Simulation summary

wet-etch step in which HF in water breaks the In-P bond of the InP cluster model In(OH)₂(H₂O)-PH₂, plus 3 explicit H2O, etchant conc. 1 M, route beginning with attachment of the incoming group to the metal | PBE0-D3(BJ)/SMD//B3LYP-D4 (remark: this method missed its lab check; includes the metal's uptake of water; the metal may hold too few waters) | reactant-complex free energy at 25 °C, referenced to the free reactants -19.5 kJ mol⁻¹ | G(TS1) − G(separated reactants) for H transfer at 25 °C 44.6 kJ mol⁻¹ | Gibbs energy of the first intermediate relative to the separated reactants (with the bond whole and no new group other than water on the metal, 25 °C) 20.9 kJ/mol | free energy of intermediate 2, with the bond unbroken and a new non-aqua ligand on the metal centre, relative to the isolated reactants at 25 °C 10.3 kJ mol⁻¹ | ΔG(TS3, In–P cleavage) vs. separated reactants at 25 °C 22.7 kJ mol⁻¹ | product-complex free energy at 25 °C, referenced to the free reactants 13.0 kJ mol⁻¹